Simulation summary

Crystal	System	Theory	Remark	Result
β-Si3N4(0001) with 6.0 NH2 and 6.0 NH per nm²	etch step (*N)2(*NH)Si(NH2) + HF(g) → (*N)(*NH)SiF(NH2) + *NH (HF breaking the Si-N back bond (to *N), with a neighbouring group of the surface as the proton's relay), 1.50 nm² cell	RPBE//r²SCAN+rVV10	r2SCAN+rVV10 missed its lab check on barriers	Eb,rev 1.54 eV
monoclinic HfO2(001), hydroxylated, with 7.6 bridging OH groups per square nanometre	etch step *Hf + *OH + HF(g) + NH3(g) → *Hf-F + H2O(g) + NH3(g) (HF turning OH into H2O, with NH3 as the proton's relay), surface unit cell of 1.06 nm²	r²SCAN+rVV10	not checked against measurements; a barrierless path may exist; a higher saddle may lie on the way; the product is barely a minimum; the saddle covers only a later part of the step; the saddle covers only part of the step	Ea,rev (from the adsorbed products) 0.01 eV
otherwise H-covered Ge(001) with a (2×1) reconstruction	reaction SiH3* + H* → SiH2* + H2(g) (elimination from an adsorbed fragment; the group's H leaves with the other site's H) at neighbouring atoms of two dimers in one row (Ge-SiH3 and Ge-H), surface cell area 2.56 nm²	r²SCAN+rVV10	not checked against measurements	activation energy of the reverse reaction starting from the adsorbed products 1.36 eV
SiO2(101) (α-cristobalite, 4.9 single silanols/nm²)	reaction Zr-O-H* + InMe3 → Zr-O-InMe2* + CH4 (next cycle's ligand exchange; following O-H* + ZrCl4 → O-ZrCl3* + HCl and then O-ZrCl3* + H2O → O-ZrCl2(OH)* + HCl and then O-ZrCl2(OH)* + H2O → O-ZrCl(OH)2* + HCl and then O-ZrCl(OH)2* + H2O → O-Zr(OH)3* + HCl; the grafted Zr is bonded to one O and one OH of the surface), 1.63 nm² surface cell	rev-vdW-DF2//r²SCAN+rVV10	r2SCAN+rVV10 missed its lab check on barriers; other bonds change too	Ea,rev (from adsorbed products) 1.48 eV
bare anatase TiO2(001)	etch step COF2(g) → COF (on 1 O and 1 Ti) + F (on 1 Ti) (COF2 breaking its C-F bond), 1.28 nm² cell	HSE06-D3(BJ)//r²SCAN+rVV10	not checked against measurements; a barrierless path may exist; a higher saddle may lie on the way; the path starts from an adduct; the saddle covers only a later part of the step; the saddle covers only part of the step; the surface is metastable, as it has a lower form	Eb,rev 1.03 eV
otherwise passivated Si(001)-(2×1):H surface	reaction GeCl3* + H* → GeCl2* + HCl(g) (elimination from an adsorbed fragment; the group's Cl leaves with the other site's H) at the two atoms of one dimer (Si-GeCl3 and Si-H), 2.36 nm² surface cell	rev-vdW-DF2//r²SCAN+rVV10	not checked against measurements; the path's product lies well above the lowest; the saddle may be that of another motion	Ea,rev (from adsorbed products) 0.02 eV
amorphous Ta2O5 slab terminated with OH at an areal density of 4.7 nm⁻²	etch step *Ta + *OH + HCl(g) + H2O(g) → *Ta-Cl + H2O(g) + H2O(g) (HCl turning OH into H2O, with H2O as the proton's relay), site Ta initially bonded to O at 1.90, 1.90, 1.90, 2.04, 2.09 and 2.10 Å, 1.27 nm² cell	RPBE//r²SCAN+rVV10	not checked against measurements; a higher saddle may lie on the way; one patch of a glass that a learned potential made; the saddle covers only a later part of the step; the saddle covers only part of the step; the surface is metastable, as it has a lower form	reverse barrier height measured from the adsorbed product state -0.09 eV
clean GaAs(001)-c(4×4)β surface	reaction SbH3(g) → SbH2* + H* (dissociative adsorption) at the two atoms of one dimer (bare As and bare As), central member of a block of dimers, supercell area 1.28 nm²	rev-vdW-DF2//r²SCAN+rVV10	r2SCAN+rVV10 missed its lab check on barriers; other bonds change too	energy barrier of the reverse step 0.31 eV
Si0.5Ge0.5(100)-(2×1), with one F on each dimer atom	etch step F(g) → F (on the site's own Si), with the surface's Si-Si parted (the first reaction of F• near the Si-Ge dimer bond of (*GeF)(*Si)2SiF), at a site where one Si atom starts bonded to F at 1.59, Si at 2.35, Si at 2.36, Ge at 2.47 Å, 1.22 nm² cell	RPBE//r²SCAN+rVV10	r2SCAN+rVV10 missed its lab check on barriers; a barrierless path may exist; a lower path may exist; another bond may react more easily; its electronic state is in doubt; one random arrangement of the alloy; semilocal DFT tends to lower or remove radicals' barriers; the etchant has already bound at the start; the saddle covers only part of the step; the saddle may be that of another motion	activation energy of the reverse reaction, measured from an intermediate 0.68 eV
otherwise H-covered Ge(001) with a (2×1) reconstruction	reaction SiH2Cl2(g) → SiHCl2* + H* (dissociative adsorption; SiHCl2 goes to the Sn atom and H to the Ge atom) at the two atoms of one dimer (bare Ge and bare Sn), surface cell area 2.56 nm²	HSE06-D3(BJ)//r²SCAN+rVV10 with a ωB97M-V cluster correction	r2SCAN+rVV10 missed its lab check on barriers; one fragment hasn't reached its own site; the product isn't quite the equation's; the saddle may be that of another motion	activation energy of the reverse reaction starting from an intermediate 0.95 eV